Compound, Space group, System, Functional, Remark, Result
aluminium nitride, "P63mc, no. 186", "ordered B-for-Al substitution (1 per 6 Al sites), wurtzite, charge-neutral Al5BN6 supercell, space group P31m, uniaxial tension along [0001], other stress components relaxed", PBEsol, -, true tensile stress σ at ε = 10% 30.7 GPa; true tensile stress σ at ε = 10.3% 29.7 GPa; true tensile stress σ at ε = 10.6% 28.1 GPa; true tensile stress σ at ε = 11.2% 20.9 GPa; true tensile stress σ at ε = 12.5% 20.5 GPa
an adlayer of dmbd on Ru/Si-terminated CsCl-type RuSi(110), -, "0.97 nm² cell, dmbd: 2,3-dimethylbutadiene", rev-vdW-DF2, not checked against measurements, "E_ads per adsorbate at 1.0 nm⁻² (average, negative = bound) -1.52 eV; E_ads per adsorbate at 2.1 nm⁻² (average, negative = bound) -1.10 eV; E_ads per adsorbate at 3.1 nm⁻² (average, negative = bound) -0.73 eV"
an isolated pair of neutral Fe and Cd atoms, -, "lowest electronic state found, the interaction energy over the bare nuclei's repulsion", scalar-relativistic r²SCAN, not checked against measurements, screening function at r = 0.3 Å 0.133; screening function at r = 0.35 Å 0.105; screening function at r = 0.4 Å 0.0833; screening function at r = 0.45 Å 0.0674; screening function at r = 0.5 Å 0.0551; screening function at r = 0.6 Å 0.0351
Ge(001) with an overlayer of GeO2 (model 2), -, mean line of the regular Ge atoms inside the amorphous GeO2 in a stack, HSE06 ΔSCF, one small model of the interface; includes this model's interface dipole, "difference of the Ge 2p binding energy from that of gaseous GeH4 (the solid's counted from the valence band maximum of Ge, and the gas's from the vacuum level) -5.30 eV"
amorphous SiO2 with 4.1 OH/nm², -, "reaction Ru(tmm)(CO)3 → Ru(tmm)(CO)2* + CO (Ru(tmm)(CO)3 = tricarbonyl(trimethylenemethane)ruthenium) at a full inhibitor layer of (dimethylamino)trimethylsilane (bound by SiMe3(NMe2) + H* → SiC3H9* + C2H7N; 2.8 per nm²), cell footprint 1.45 nm², gas pressure set to 10 Pa", transition-state theory on HSE06-D3(BJ)//r²SCAN+rVV10, "not checked against measurements; from a constrained structure, not a true saddle; one patch of a glass that a learned potential made; the slab has a lower form; with estimated vibrations", "Arrhenius E_a of the reaction from the adsorbed state at 250 °C 3.41 eV; lg(k/s⁻¹) for the reaction starting from the adsorbed state, 250 °C -20.9; log10 of the reaction probability per surface collision at 250 °C -34.1"
the gas-phase reaction Y(OtBu)3 + NH3 → Y(NH2)(OtBu)2 + tBuOH, -, -, PBE0-D3(BJ), not checked against measurements, "enthalpy of reaction at 298 K 80.0 kJ/mol; ΔrS(298 K, 1 bar) 24 J/(mol K)"
tetragonal (P42/nmc) ZrO2 doped with Nb on 12.5% of the cation sites and charge-compensating vacancies on 3.12% of the cation sites, -, "fully relaxed Zr27Nb4O64 supercell, one special quasi-random structure", r²SCAN+rVV10, "not checked against measurements; the tetragonal cell is distorted, and is tetragonal only on average", ⟨ε_∞⟩ 5.20
"fluorinated (010)-oriented beta-phase Ga2O3, fluorine areal density 11.6×10¹⁴ cm⁻²", -, "top Ga atom (originally bonded to 3 F and 2 O) carrying 2 acnac (the surface has 2 F fewer; acnac = 4-iminopent-2-en-2-olate), 1.37 nm² surface cell", r²SCAN+rVV10, "a state may be metastable; the surface is metastable, as it has a lower form", Bader atomic charge of Ga 2.03 e; total Bader charge on the ligands -1.01 e; Δz of the Ga atom (positive outward) 0.05 Å; shortest Ga–surface bond length 1.85 Å; number of bonds anchoring the gallium atom to the surface that remain 3
dissociation of adsorbed AlH3I into AlH2I* and H* on Al-terminated θ-CuAl2(001), -, -, harmonic transition-state theory on rev-vdW-DF2, this method missed its lab check on barriers, "log10(k_1/s⁻¹), forward step, T = 200 °C 6.9; log10(k_1/s⁻¹), forward step, T = 300 °C 8.0; log10(k_1/s⁻¹), forward step, T = 400 °C 8.9; base-10 logarithm of the per-site reverse rate constant in s⁻¹ at 300 °C and unit coverages 10.1"
cubic barium palladium silicide (BaPdSi), "P213, no. 198", r²SCAN geometry, r²SCAN, -, "specific Sharvin conductance, (001) plane 0.158 ×10¹⁵ S/m²; specific Sharvin conductance, (110) plane 0.164 ×10¹⁵ S/m²; specific Sharvin conductance, (111) plane 0.166 ×10¹⁵ S/m²"
activated complex through which HCl oxidatively adds to Pt(PF3)3 in the gas phase to yield PtHCl(PF3)3, -, on the singlet surface, ωB97X-D3(BJ), -, breaking Cl–H bond length 1.73 Å; Mayer bond order (MBO) of the Cl–H bond being broken 0.37; d(Pt–Cl) of the forming bond 2.52 Å; Mayer bond order (MBO) of the Pt–Cl bond being formed 0.46; d(Pt–H) of the forming bond 1.65 Å; Mayer bond order (MBO) of the Pt–H bond being formed 0.49
polar orthorhombic (Pca21) Hf0.5Zr0.5O2 with Co on 3.12% of the cation sites and compensating vacancies on 1.56% of the O sites, -, "stress-free, one quasi-random Zr16Hf15CoO63 cell, single domain, axis 1 the long one and 3 along the polarization as counted from fluorite", r²SCAN+rVV10, not checked against measurements, "piezoelectric strain constant d33 -2.0 pm/V; piezoelectric strain constant d31 -2.2 pm/V; piezoelectric strain constant d32 -2.8 pm/V; piezoelectric strain constant d15 -2.7 pm/V; piezoelectric strain constant d24 7.7 pm/V; thin-film piezoelectric coefficient d33,f along c, substrate-clamped -3.60 pm/V"